[r2SCAN meta-GGA] NiRh3Si8 in Pm-3m: density = 5.672 g/cm³, mean distance to the nearest neighbour = 2.350 Å, lattice constant a = 5.576 Å, mean distance from Ni to its 8 nearest neighbours = 2.318 Å, mean distance from Rh to its 8 nearest neighbours = 2.448 Å
[r2SCAN meta-GGA] BaSrZn2Ge2 in P-3m1: density = 5.334 g/cm³, mean distance to the nearest neighbour = 2.833 Å, lattice constant a = 4.379 Å, lattice constant c = 9.392 Å, mean distance from the Sr site to its 12 nearest neighbours = 3.374 Å